First-principles data

Q: What does r²SCAN+SOC give for In2Al2N3P (space group Pm)?
A: The near-Fermi-level density of states (DOS, window half-width ≈ 0.4 eV) is 0.042 states/eV per atom.

Task: estimate the HSE06 hybrid DFT result for K2ScRuO6 (space group Fm-3m).
Answer: near-Fermi-level density of states (DOS, window half-width ≈ 0.4 eV) 0.321 states/eV per atom

Q: What does DFT-LDA give for Zr4N3O (space group Cmmm)?
A: The near-Fermi-level density of states (DOS, window half-width ≈ 0.4 eV) is 0.346 states/eV per atom.

Q: What does DFT (PBEsol) give for ZrPdAs (space group P31m)?
A: The near-Fermi-level density of states (DOS, window half-width ≈ 0.4 eV) is 0.587 states/eV per atom.

Task: estimate the DFT (PBEsol) result for Mn substituting for Fe (site 3 of 4) in Fe13Si3 (space group Pm-3m) (1 in 26).
Answer: near-Fermi-level density of states (DOS, window half-width ≈ 0.4 eV) 0.980 states/eV per atom, near-E_F spin polarization 27.09 %, total spin moment m_s of the cell 42.57 μ_B and maximum atom-resolved spin moment 2.445 μ_B

Q: What does DFT (PBEsol) give for neutral antisite P on the Pd sublattice (4-fold site) in La2Pd3AuP4 (space group P-4m2) (supercell size: 40 atoms)?
A: The near-Fermi-level density of states (DOS, window half-width ≈ 0.4 eV) is 0.370 states/eV per atom.

Q: What does DFT (PBEsol) give for Ta-site Nb in HfZrTaS6 (space group P3m1) (1 in every 4 substituted)?
A: The near-Fermi-level density of states (DOS, window half-width ≈ 0.4 eV) is 0.272 states/eV per atom.

Q: What does r2SCAN meta-GGA give for Zr-site Bi (8-fold site) in Mn5Si3-type Zr5Si3 (dopant: Bi, 5%)?
A: The near-Fermi-level density of states (DOS, window half-width ≈ 0.4 eV) is 0.528 states/eV per atom.

Q: What does mBEEF give for Co3N (space group P6322)?
A: The near-Fermi-level density of states (DOS, window half-width ≈ 0.4 eV) is 0.879 states/eV per atom, the near-E_F spin polarization is -54.06 % and the maximum atom-resolved spin moment is 1.206 μ_B.

Task: estimate the HSEsol result for Ca2RhPdSn4 (space group Amm2).
Answer: near-Fermi-level density of states (DOS, window half-width ≈ 0.4 eV) 0.316 states/eV per atom

Q: What does BEEF-vdW give for ordered Sn0.25Ge0.75 (space group R-3m)?
A: The near-Fermi-level density of states (DOS, window half-width ≈ 0.4 eV) is 0.072 states/eV per atom.

Q: What does TM give for ScPd5Ge2 (space group Immm)?
A: The near-Fermi-level density of states (DOS, window half-width ≈ 0.4 eV) is 0.456 states/eV per atom.

Task: estimate the r²SCAN-L result for neutral O at an interstitial site in Pt2Pd9Ag (space group P4/mmm) (supercell size: 24 atoms).
Answer: near-Fermi-level density of states (DOS, window half-width ≈ 0.4 eV) 1.399 states/eV per atom

Task: estimate the WC result for Ti-site Mn in TiFe4Au (space group F-43m) (1 in every 4 substituted) (remark: doubtful).
Answer: near-Fermi-level density of states (DOS, window half-width ≈ 0.4 eV) 1.038 states/eV per atom, near-E_F spin polarization -26.27 %, total spin moment m_s of the cell 34.7 μ_B and maximum atom-resolved spin moment 3.471 μ_B

Task: estimate the HSE06 hybrid DFT result for Cl substituting for O (site 3 of 3) in LaO2 (space group P-1) (1 in 18) (remark: doubtful: the cell isn't fully relaxed).
Answer: near-Fermi-level density of states (DOS, window half-width ≈ 0.4 eV) 0.196 states/eV per atom

Task: estimate the DFT (PBEsol) result for neutral antisite Au on the Ag sublattice (site 7 of 8) in AuAg8In3 (space group P3m1) (supercell size: 48 atoms) (remark: doubtful).
Answer: near-Fermi-level density of states (DOS, window half-width ≈ 0.4 eV) 0.244 states/eV per atom

Task: estimate the optB88-vdW result for As-site Sb in Cu3AsSe4 (space group P-43m) (1 in every 8 substituted).
Answer: near-Fermi-level density of states (DOS, window half-width ≈ 0.4 eV) 0.450 states/eV per atom

Q: What does HISS give for the neutral Rh vacancy in RhPtGa4 (space group P4/mmm) (supercell size: 48 atoms)?
A: The near-Fermi-level density of states (DOS, window half-width ≈ 0.4 eV) is 0.362 states/eV per atom.

Task: estimate the MS0 result for the neutral Pt vacancy (site 1 of 3) in PdPt3Ge2 (space group Pmc2_1) (supercell size: 24 atoms).
Answer: near-Fermi-level density of states (DOS, window half-width ≈ 0.4 eV) 0.219 states/eV per atom

Task: estimate the HSE06 hybrid DFT result for Y2ZnAl (space group Amm2).
Answer: near-Fermi-level density of states (DOS, window half-width ≈ 0.4 eV) 0.697 states/eV per atom

Task: estimate the rev-vdW-DF2 result for a neutral Sr vacancy in SrAl12 (space group I4/mmm) (52-atom cell).
Answer: near-Fermi-level density of states (DOS, window half-width ≈ 0.4 eV) 0.407 states/eV per atom

Q: What does DFT (PBEsol) give for a neutral Zr interstitial in ordered Hf1.5Zr0.5N (space group P-3m1) (supercell size: 36 atoms)?
A: The near-Fermi-level density of states (DOS, window half-width ≈ 0.4 eV) is 0.591 states/eV per atom.

Q: What does r²SCAN+SOC give for Ca-site Na (11-fold site) in Ca2Pd3Sn2 (space group R3m) (dopant: Na, 25%)?
A: The near-Fermi-level density of states (DOS, window half-width ≈ 0.4 eV) is 0.461 states/eV per atom.

Q: What does BLYP give for ZrTa2MoSi2 (space group Fmm2)?
A: The near-Fermi-level density of states (DOS, window half-width ≈ 0.4 eV) is 0.710 states/eV per atom.